Computed values

crystal	space group	method	result
C13H13ClFNO6	P21	r2SCAN+SOC	magnitude of the valence-band spin splitting 0.00 meV; CB spin splitting 0.00 meV
strontium technetium oxide SrTc2O8	No. 148	r2SCAN+SOC	magnitude of the valence-band spin splitting 0.00 meV; spin-splitting parameter α of the valence band 0.00 eV Å; CB spin splitting 0.00 meV; spin-splitting parameter α of the conduction band 0.00 eV Å
C6H11ClNO2Rh	P-1	r2SCAN+SOC	magnitude of the valence-band spin splitting 0.00 meV; spin-splitting parameter α of the valence band 0.00 eV Å; CB spin splitting 0.00 meV; spin-splitting parameter α of the conduction band 0.00 eV Å
CsAlP2Se3S4	No. 5	r2SCAN+SOC	magnitude of the valence-band spin splitting 46 meV; CB spin splitting 8 meV; spin-splitting parameter α of the conduction band 0.12 eV Å
lutetium(III) bromide (LuBr3)	No. 12	r2SCAN+SOC	magnitude of the valence-band spin splitting 0.00 meV; spin-splitting parameter α of the valence band 0.00 eV Å; CB spin splitting 0.00 meV; spin-splitting parameter α of the conduction band 0.00 eV Å
Cs4HCl2F	No. 10	r2SCAN+SOC	magnitude of the valence-band spin splitting 0.00 meV; spin-splitting parameter α of the valence band 0.00 eV Å; CB spin splitting 0.00 meV; spin-splitting parameter α of the conduction band 0.00 eV Å
BaSrSiSe4	No. 11	r2SCAN+SOC	magnitude of the valence-band spin splitting 0.00 meV; spin-splitting parameter α of the valence band 0.00 eV Å; CB spin splitting 0.00 meV; spin-splitting parameter α of the conduction band 0.00 eV Å
sodium tin chloride NaSn2Cl5	No. 58	r2SCAN+SOC	magnitude of the valence-band spin splitting 0.00 meV; spin-splitting parameter α of the valence band 0.00 eV Å; CB spin splitting 0.00 meV; spin-splitting parameter α of the conduction band 0.00 eV Å
CaGeBr4	C2	r2SCAN+SOC	magnitude of the valence-band spin splitting 11 meV; CB spin splitting 5 meV; spin-splitting parameter α of the conduction band 0.12 eV Å
Na4Ag2BiP	Amm2	r2SCAN+SOC	magnitude of the valence-band spin splitting 0.00 meV; spin-splitting parameter α of the valence band 0.09 eV Å; CB spin splitting 61 meV; spin-splitting parameter α of the conduction band 0.67 eV Å
CaGa2I6	R3	r2SCAN+SOC	magnitude of the valence-band spin splitting 43 meV; spin-splitting parameter α of the valence band 0.25 eV Å; CB spin splitting 36 meV
Pb4Zr3TiO12	Cm	r2SCAN+SOC	magnitude of the valence-band spin splitting 11 meV; spin-splitting parameter α of the valence band 0.27 eV Å; CB spin splitting 0.00 meV; spin-splitting parameter α of the conduction band 0.15 eV Å